bare Ir(111), ordered monolayer of the phosphonic acid C8H19O3P (R-PO(OH)2 → RPO3H* + ½ H2, R = octyl), 5.24 molecules per nm², 1 per cell by rev-vdW-DF2 (remark: not checked against measurements) → substrate work function before coating 5.79 eV
zinc-blende gallium monoarsenide, P(Ga), N↑ − N↓ equivalent to 0 μB at q = +2 and 1 μB at q = +1 by r²SCAN (remark: such barriers missed their lab check, and real ones can be far lower) → Eb (Marcus), electron capture, q = +2 0.17 eV, ΔEb for hole capture, q = +1 (classical, from potential energy curves along the configuration coordinate) 0.09 eV, hole capture barrier from Marcus theory (initial charge state +1) 0.09 eV
cobalt disilicide (space group Fm-3m), randomly placed Ge atoms on Si sites, 9% of Si sites, equivalent to 5.8 per 100 total lattice sites by GGA-PBEsol → shortest Ge–Ge distance 2.69 angstrom, minimum Ge–Co nearest-neighbor distance 2.31 angstrom, minimum Ge–Si nearest-neighbor distance 2.64 angstrom, shortest Co–Co distance 3.68 angstrom, minimum Co–Si nearest-neighbor distance 2.26 angstrom, shortest Si–Si distance 2.61 angstrom
NiAl(100) slab with Al termination and an adsorbed layer of Al atoms, surface cell area 1.0 nm² by r²SCAN+rVV10//rev-vdW-DF2 (remark: not checked against measurements) → mean formation energy per adsorbate at 1.0 per nm², against Al(s) -0.50 eV, mean formation energy per adsorbate at 4.0 per nm², against Al(s) -0.40 eV, mean formation energy per adsorbate at 6.0 per nm², against Al(s) -0.28 eV, mean formation energy per adsorbate at 8.0 per nm², against Al(s) -0.22 eV, mean formation energy per adsorbate at 12.1 per nm², against Al(s) -0.12 eV, mean formation energy per adsorbate at 14.1 per nm², against Al(s) -0.11 eV
monoclinic hafnium(IV) oxide (space group P2₁/c), Auᵢ, charge 0, spin 1/2, about C1 symmetry, nucleus: O with 4 Hf at 2.13 to 2.33 Å, 2.95 Å from the atom with the most spin by r²SCAN on HSE06 geometries (remark: this charge is never the stable one; the sign means little, as η is near 1) → ¹⁷O nuclear quadrupole coupling e²Qq/h 0.33 MHz
In₂O₃ in the amorphous phase, O atom (neighbours In at 2.16 Å (which has 5 O), In at 2.20 Å (5 O), In at 2.22 Å (5 O), In at 2.28 Å (6 O); 2.6 Å from the defect) at an O vacancy (charge +2; the missing O was bonded to 3 In; nearest metals In at 2.2 Å, In at 2.6 Å, In at 2.7 Å, In at 3.4 Å and In at 3.7 Å) by LAK with a full core hole on r²SCAN geometries (remark: such values missed their lab check; a learned potential made the glass; includes a lasting rearrangement of the glass) → O K-edge XANES onset shift (same atom, with defect minus without) -0.62 eV, shift in the center of gravity of the O K-edge absorption relative to the same atom without the defect 0.30 eV
non-crystalline In–Ga–Zn oxide with [In]:[Ga]:[Zn] = 2:1:2, In atom (bonded to 5 O at 2.05 to 2.27 Å), defect-free quenched configuration #4 by LAK on r²SCAN geometries (remark: such values missed their lab check, which had only other elements; a learned potential made the glass) → C_Q (e²qQ/h) of ¹¹⁵In 248 MHz
Pt₅P₂ (space group C2/c), structure optimized with r2SCAN, axes chosen so that a > c > b by HSE06 + Boltzmann transport with a constant mean free path (remark: the same calculation in r2SCAN missed its lab check; a component's sign depends on the scattering that is assumed) → ordinary RH at 295 K (low-field limit, directional average, negative if electron-like) -0.302 ×10⁻¹⁰ m³/C